clean copper (111) surface, reaction RuO4 → RuO3* + O* at a full inhibitor layer of 1-octanethiol (bound by OctSH → C8H17S* + ½ H2; 6.1 per nm²), less one molecule per cell,, in-plane cell area 1.48 nm², pressure of the gas 10 Pa | transition-state theory on r2SCAN+rVV10 (remark: not checked against measurements; an unconfirmed saddle; its electronic state is in doubt; the product can fall back, so it assumes a further step that takes 1 s; with estimated vibrations) | log10 of the net rate per site in s⁻¹ at 150 °C, ignoring competing reactions: -6.5 | log10 of the net rate per site in s⁻¹ at 250 °C, ignoring competing reactions: -5.1 | log10 of the net rate per site in s⁻¹ at 350 °C, ignoring competing reactions: -4.2
amorphous Si3N4 with 4.3 NH2 and 4.3 NH per nm², reaction N-H* + Ir(MeCp)(chd) → N-Ir(MeCp)(chd·H)* (Ir(MeCp)(chd) = (1,3-cyclohexadiene)(methylcyclopentadienyl)iridium), 1.16 nm² cell, gas at 10 Pa | transition-state theory on HSE06-D3(BJ)//r2SCAN+rVV10 (remark: r2SCAN+rVV10 missed its lab check on sticking probabilities; its edge-sharing tetrahedra may be unusually reactive; one patch of a glass that a learned potential made; the product can fall back, so it assumes a further step that takes 1 s; the saddle may be that of another motion; the slab has a lower form; with estimated vibrations) | log10 of the net rate per site in s⁻¹ at 150 °C, ignoring competing reactions: -16.0 | log10 of the net rate per site in s⁻¹ at 250 °C, ignoring competing reactions: -15.2 | log10 of the net rate per site in s⁻¹ at 350 °C, ignoring competing reactions: -15.2 | log10 of the net rate per site in s⁻¹ at 450 °C, ignoring competing reactions: -15.2
hydroxylated rutile SnO2 (110) slab with 4.7 terminal OH/nm² and 4.7 bridging OH/nm², reaction O-H* + MoCl5 → O-MoCl4* + HCl at a full inhibitor layer of (dimethylamino)trimethylsilane (bound by SiMe3(NMe2) + H* → SiC3H9* + C2H7N; 2.3 per nm²), in-plane cell area 1.29 nm², pressure of the gas 10 Pa | transition-state theory on HSE06-D3(BJ)//r2SCAN+rVV10 (remark: not checked against measurements; a higher saddle may lie on the way; from a constrained structure, not a true saddle; sensitive to the slab's thickness; with estimated vibrations) | log10 of the net rate per site in s⁻¹ at 250 °C, ignoring competing reactions: -13.6 | log10 of the net rate per site in s⁻¹ at 400 °C, ignoring competing reactions: -10.7 | log10 of the net rate per site in s⁻¹ at 550 °C, ignoring competing reactions: -8.8
bare Ru(0001), reaction SiH2(NEt2)2 → SiH(NEt2)2* + H* (SiH2(NEt2)2 = bis(diethylamino)silane) at a full inhibitor layer of butanethiol (bound by BuSH → C4H9S* + ½ H2; 5.7 per nm²), 1.57 nm² cell, gas at 10 Pa | transition-state theory on r2SCAN+rVV10 (remark: not checked against measurements; a surface atom is drawn up, over an unknown barrier; from a constrained structure, not a true saddle; the final products' energy is unknown; the inhibitors move aside, over an unknown barrier; with estimated vibrations) | log10 of the net rate per site in s⁻¹ at 150 °C, ignoring competing reactions: -67.2 | log10 of the net rate per site in s⁻¹ at 250 °C, ignoring competing reactions: -55.1 | log10 of the net rate per site in s⁻¹ at 350 °C, ignoring competing reactions: -46.8
amorphous HfO2 surface with OH groups at a density of 6.7 nm⁻², following the adsorption step Ru(DMBD)(CO)3 → Ru(DMBD)(CO)2* + CO, reaction Ru(dmbd)(CO)2* + H2 → RuH(CO)2(dmbd·H)*, in-plane cell area 1.19 nm², pressure of the gas 10 Pa | transition-state theory on optB88-vdW//r2SCAN+rVV10 (remark: not checked against measurements; one patch of a glass that a learned potential made; the precursor's own reaction is doubtful) | log10 of the net rate per site in s⁻¹ at 150 °C, ignoring competing reactions: -15.2 | log10 of the net rate per site in s⁻¹ at 250 °C, ignoring competing reactions: -11.8 | log10 of the net rate per site in s⁻¹ at 350 °C, ignoring competing reactions: -9.5 | log10 of the net rate per site in s⁻¹ at 450 °C, ignoring competing reactions: -8.4
clean tungsten (110) surface, reaction C2H5S2* → C2H5S* + S* at a full inhibitor layer of 1,2-ethanedithiol (bound by ethanedithiol → C2H5S2* + ½ H2; 3.4 per nm²), simulation cell cross-section 1.48 nm² | transition-state theory on rev-vdW-DF2//r2SCAN+rVV10 (remark: r2SCAN+rVV10 missed its lab check on layers' densities and losses; faster ways of decomposing weren't searched; the product can fall back, so it assumes a further step that takes 1 s; the products may lie far above their lowest places; with estimated vibrations) | log10 of the net rate per site in s⁻¹ at 150 °C, ignoring competing reactions: 9.1 | log10 of the net rate per site in s⁻¹ at 250 °C, ignoring competing reactions: 7.3 | log10 of the net rate per site in s⁻¹ at 350 °C, ignoring competing reactions: 6.1 | log10 of the net rate per site in s⁻¹ at 450 °C, ignoring competing reactions: 5.2
clean cobalt (0001) surface, reaction Ru(tmm)(CO)3 → C7H5O3Ru* + H* (by C-H scission; Ru(tmm)(CO)3 = tricarbonyl(trimethylenemethane)ruthenium) at a full inhibitor layer of butylphosphonic acid (bound by BuPO3H2 → PC4H10O3* + ½ H2; 5.4 per nm²), in-plane cell area 1.47 nm², pressure of the gas 10 Pa | transition-state theory on r2SCAN+rVV10 (remark: not checked against measurements; from a constrained structure, not a true saddle; the final products' energy is unknown; the inhibitors move aside, over an unknown barrier; with estimated vibrations) | log10 of the net rate per site in s⁻¹ at 150 °C, ignoring competing reactions: -84.6 | log10 of the net rate per site in s⁻¹ at 250 °C, ignoring competing reactions: -68.7 | log10 of the net rate per site in s⁻¹ at 350 °C, ignoring competing reactions: -57.9
bare TiN(100), reaction RuCpEt(CO)2 → Ru(C5H5)(CO)2* + Et* (RuCpEt(CO)2 = dicarbonyl(cyclopentadienyl)(ethyl)ruthenium) at a full inhibitor layer of aniline (bound by aniline → C6H6N* + ½ H2; 4.5 per nm²), 1.78 nm² cell, gas at 10 Pa | transition-state theory on r2SCAN+rVV10 (remark: not checked against measurements; from a constrained structure, not a true saddle; the final products' energy is unknown; the inhibitors move aside, over an unknown barrier; with estimated vibrations) | log10 of the net rate per site in s⁻¹ at 150 °C, ignoring competing reactions: -46.7 | log10 of the net rate per site in s⁻¹ at 250 °C, ignoring competing reactions: -37.9 | log10 of the net rate per site in s⁻¹ at 350 °C, ignoring competing reactions: -31.8
amorphous MoO3 with 4.1 OH per nm² (a model of molybdenum's native oxide), carrying the product of O-H* + MoF6 → O-MoF5* + HF, reaction MoF5* + H2 → MoHF4* + HF, 1.46 nm² cell, gas at 10 Pa | transition-state theory on ωB97M-V//r2SCAN+rVV10 (remark: not checked against measurements; from a constrained structure, not a true saddle; one patch of a glass that a learned potential made; the precursor's own reaction is doubtful; with estimated vibrations) | log10 of the net rate per site in s⁻¹ at 150 °C, ignoring competing reactions: -14.6 | log10 of the net rate per site in s⁻¹ at 250 °C, ignoring competing reactions: -11.1 | log10 of the net rate per site in s⁻¹ at 350 °C, ignoring competing reactions: -8.6 | log10 of the net rate per site in s⁻¹ at 450 °C, ignoring competing reactions: -6.9
amorphous SiO2 with 4.1 OH per nm², reaction O-H* + RuCpEt(CO)2 → O-RuEt(CO)2* + CpH (RuCpEt(CO)2 = dicarbonyl(cyclopentadienyl)(ethyl)ruthenium) at a full inhibitor layer of bis(dimethylamino)dimethylsilane (bound by SiMe2(NMe2)2 + H* → SiC4H12N* + C2H7N; 2.1 per nm²), less one molecule per cell,, 1.45 nm² cell, gas at 10 Pa | transition-state theory on r2SCAN+rVV10 (remark: not checked against measurements; one patch of a glass that a learned potential made; the reference layer relaxed to a lower form; the slab has a lower form; with estimated vibrations) | log10 of the net rate per site in s⁻¹ at 150 °C, ignoring competing reactions: -17.6 | log10 of the net rate per site in s⁻¹ at 250 °C, ignoring competing reactions: -14.6 | log10 of the net rate per site in s⁻¹ at 350 °C, ignoring competing reactions: -12.6
hydroxylated hexagonal La2O3(0001), with 10.0 OH per nm², reaction O-H* + Hf(NMe2)4 → O-Hf(NMe2)3* + HNMe2 (Hf(NMe2)4 = tetrakis(dimethylamido)hafnium) at a full inhibitor layer of butanethiol (bound by BuSH + OH* → C4H9S* + H2O; 5.8 per nm²), less one molecule per cell,, 1.20 nm² cell, gas at 10 Pa | transition-state theory on rev-vdW-DF2//r2SCAN+rVV10 (remark: not checked against measurements; from a constrained structure, not a true saddle; the final products' energy is unknown; the slab has a lower form; the surface has many forms, and lower ones may exist; with estimated vibrations) | log10 of the net rate per site in s⁻¹ at 150 °C, ignoring competing reactions: -65.1 | log10 of the net rate per site in s⁻¹ at 250 °C, ignoring competing reactions: -54.2 | log10 of the net rate per site in s⁻¹ at 350 °C, ignoring competing reactions: -46.8
(0001) surface of wurtzite CoO bearing 5.7 bridging OH groups per square nanometre, representing cobalt native oxide, reaction C4H9S* + H2O → BuSH + OH* at a full inhibitor layer of butanethiol (bound by BuSH + OH* → C4H9S* + H2O; 5.7 per nm²), in-plane cell area 1.40 nm², pressure of the gas 10 Pa | transition-state theory on r2SCAN+rVV10 (remark: this method missed its lab check on layers' densities and losses; includes a rearrangement of the surface; may be too slow, as its settled product isn't used) | log10 of the net rate per site in s⁻¹ at 150 °C, ignoring competing reactions: -8.6 | log10 of the net rate per site in s⁻¹ at 250 °C, ignoring competing reactions: -5.7 | log10 of the net rate per site in s⁻¹ at 350 °C, ignoring competing reactions: -3.7 | log10 of the net rate per site in s⁻¹ at 450 °C, ignoring competing reactions: -2.3
monoclinic ZrO2(-111), hydroxylated (4.5 bridging OH per nm²), reaction [C2H5O]* + MoCl5 → Cl* + [C2H5O]MoCl4 at a full inhibitor layer of ethanol (bound by EtOH + OH* → C2H5O* + H2O; 4.5 per nm²), in-plane cell area 1.33 nm², pressure of the gas 10 Pa | transition-state theory on rev-vdW-DF2//r2SCAN+rVV10 (remark: not checked against measurements; from a constrained structure, not a true saddle; in the adsorbed product the ligand only bridges to the surface; the top may be a constrained point on the way into the layer; with estimated vibrations) | log10 of the net rate per site in s⁻¹ at 250 °C, ignoring competing reactions: 1.2 | log10 of the net rate per site in s⁻¹ at 400 °C, ignoring competing reactions: 0.8 | log10 of the net rate per site in s⁻¹ at 550 °C, ignoring competing reactions: 0.5
Si(100)-(2×1):NH2,H (one pair per dimer, NH2 confined to one side of the dimer row), reaction Mo(CO)6 → MoC6O6(NH2)* (in which the surface's Si-N bond parts, with what it took from the surface in brackets), in-plane cell area 1.18 nm², pressure of the gas 10 Pa | transition-state theory on HSE06-D3(BJ)//r2SCAN+rVV10 (remark: r2SCAN+rVV10 missed its lab check on sticking probabilities; the product can fall back, so it assumes a further step that takes 1 s; with estimated vibrations) | log10 of the net rate per site in s⁻¹ at 150 °C, ignoring competing reactions: -12.1 | log10 of the net rate per site in s⁻¹ at 250 °C, ignoring competing reactions: -12.8 | log10 of the net rate per site in s⁻¹ at 350 °C, ignoring competing reactions: -13.2 | log10 of the net rate per site in s⁻¹ at 450 °C, ignoring competing reactions: -13.6
amorphous Al2O3 with 7.2 OH per nm², carrying the product of Ru(chd)(CO)3 → Ru(chd)(CO)2* + CO, reaction Ru(chd)(CO)2* + H2 → Ru(chd)(CO)(H2)* + CO, 1.11 nm² cell, gas at 10 Pa | transition-state theory on HSE06-D3(BJ)//r2SCAN+rVV10 (remark: not checked against measurements; one patch of a glass that a learned potential made; the ligand could probably leave far faster unaided; the slab has a lower form) | log10 of the net rate per site in s⁻¹ at 150 °C, ignoring competing reactions: -15.9 | log10 of the net rate per site in s⁻¹ at 250 °C, ignoring competing reactions: -11.9 | log10 of the net rate per site in s⁻¹ at 350 °C, ignoring competing reactions: -9.1 | log10 of the net rate per site in s⁻¹ at 450 °C, ignoring competing reactions: -7.1
bare TiC(100) surface, reaction Ru(dmbd)(CO)3 → Ru(dmbd)(CO)2* + CO* (Ru(dmbd)(CO)3 = tricarbonyl(2,3-dimethylbutadiene)ruthenium), in-plane cell area 1.21 nm², pressure of the gas 10 Pa | transition-state theory on optB88-vdW//r2SCAN+rVV10 (remark: r2SCAN+rVV10 missed its lab check on sticking probabilities; the product can fall back, so it assumes a further step that takes 1 s) | log10 of the net rate per site in s⁻¹ at 150 °C, ignoring competing reactions: 3.2 | log10 of the net rate per site in s⁻¹ at 250 °C, ignoring competing reactions: 3.0 | log10 of the net rate per site in s⁻¹ at 350 °C, ignoring competing reactions: 0.2 | log10 of the net rate per site in s⁻¹ at 450 °C, ignoring competing reactions: -1.9
amorphous WO3 with 4.1 OH per nm² (a model of tungsten's native oxide), carrying the product of O-H* + Ru(acac)2(CO)2 → O-Ru(acac)(CO)2* + Hacac, reaction Ru(acac)(CO)2* + H2 → RuH(CO)2* + Hacac, in-plane cell area 1.46 nm², pressure of the gas 10 Pa | transition-state theory on HSE06-D3(BJ)//r2SCAN+rVV10 (remark: not checked against measurements; a lower path may exist; one patch of a glass that a learned potential made; the precursor's own reaction is doubtful) | log10 of the net rate per site in s⁻¹ at 150 °C, ignoring competing reactions: -12.4 | log10 of the net rate per site in s⁻¹ at 250 °C, ignoring competing reactions: -9.6 | log10 of the net rate per site in s⁻¹ at 350 °C, ignoring competing reactions: -7.7 | log10 of the net rate per site in s⁻¹ at 450 °C, ignoring competing reactions: -6.4
clean platinum (111) surface, reaction Ru(cymene)(chd) → C16H21Ru* + H* (by C-H scission; Ru(cymene)(chd) = (1,3-cyclohexadiene)(p-cymene)ruthenium), in-plane cell area 1.07 nm², pressure of the gas 10 Pa | transition-state theory on rev-vdW-DF2//r2SCAN+rVV10 (remark: this method missed its lab check on sticking probabilities; a higher saddle may lie on the way; assumes that the H is carried off; crowded by its periodic images; its electronic state is in doubt; the adsorbed molecule has a nearly broken bond) | log10 of the net rate per site in s⁻¹ at 150 °C, ignoring competing reactions: 2.6 | log10 of the net rate per site in s⁻¹ at 250 °C, ignoring competing reactions: 4.0 | log10 of the net rate per site in s⁻¹ at 350 °C, ignoring competing reactions: 4.1 | log10 of the net rate per site in s⁻¹ at 450 °C, ignoring competing reactions: 4.0
clean molybdenum (110) surface, reaction MoO2Cl2 → MoO2Cl* + Cl* at a full inhibitor layer of iodoethane (bound by EtI → C2H5* + I*; 2.6 per nm²), in-plane cell area 1.54 nm², pressure of the gas 10 Pa | transition-state theory on optB88-vdW//r2SCAN+rVV10 (remark: not checked against measurements; a higher saddle may lie on the way; from a constrained structure, not a true saddle; the inhibitors move aside, over an unknown barrier; with estimated vibrations) | log10 of the net rate per site in s⁻¹ at 250 °C, ignoring competing reactions: 4.2 | log10 of the net rate per site in s⁻¹ at 400 °C, ignoring competing reactions: 3.7 | log10 of the net rate per site in s⁻¹ at 550 °C, ignoring competing reactions: 3.1